GLLB-SC gives orthorhombic InAl3P2As2 (Pmm2) (uniaxial ε_[100] = +1.6%, ε⊥ = 0) a calculated band-gap energy of 2.29 eV.
GW (G0W0 from PBE) gives monoclinic In2GeHfO7 (Cm) a calculated band-gap energy of 3.84 eV.
HSE06@PBE gives monoclinic SnWO5 (Cc) (P = 6 GPa) a calculated band-gap energy of 3.39 eV.
HSE06 gives orthorhombic Ge3Si5 (Pmm2) (+1.5% (001) biaxial strain) (remark: doubtful: the step to a band edge, which was taken from another method's bands, may not hold here) a calculated band-gap energy of 0.86 eV.